Q: What does r2SCAN+rVV10 give for a substrate-free alpha-Ga2O3 film (R-3c corundum) with (10-10) orientation and 13 layers of cations (indexed on a 5.0 × 5.0 × 13.4 Å cell, bare) (remark: not checked against measurements)?
A: The surface stress along the cell's 4.99 Å edge (positive if tensile) is 0.90 N/m, the surface stress perpendicular to the cell's 4.99 Å edge (positive if tensile) is -0.88 N/m and the magnitude of the shear surface stress along the cell's 4.99 Å edge is 0.01 N/m.